First-principles data

indium gallium oxide (amorphous, 3 In per 1 Ga), O atom (bonded to 4 In; 3.10 Å from the defect) at an O vacancy (charge +2; the missing O was bonded to 3 In; nearest metals In at 2.2 Å, In at 2.3 Å, In at 2.4 Å, Ga at 3.6 Å and Ga at 3.8 Å) by r2SCAN meta-GGA (remark: not checked against measurements; a learned potential made the glass; includes a lasting rearrangement of the glass; without the cell's charged background, about 0.2 eV higher per unit of positive charge; with the core hole its sign may differ) -> initial-state O 1s core-level binding energy shift relative to the O average in the defect-free film 0.64 eV, initial-state O 1s core-level binding energy shift relative to the same atom in the defect-free structure 0.27 eV
gallium zinc oxide (amorphous, 5 Ga per 1 Zn), O atom (bonded to 2 Ga and 1 Zn; 3.89 Å from the defect) at interstitial H (charge -1; as a hydroxyl; nearest metals Ga at 2.4 Å, Ga at 2.5 Å, Ga at 2.5 Å, Ga at 2.6 Å and Zn at 2.6 Å) by r2SCAN meta-GGA (remark: not checked against measurements; a learned potential made the glass; metals trap two of the electrons; includes a lasting rearrangement of the glass; without the cell's charged background, about 0.2 eV higher per unit of positive charge; with the core hole its sign may differ) -> initial-state O 1s core-level binding energy shift relative to the O average in the defect-free film 0.17 eV, initial-state O 1s core-level binding energy shift relative to the same atom in the defect-free structure 0.14 eV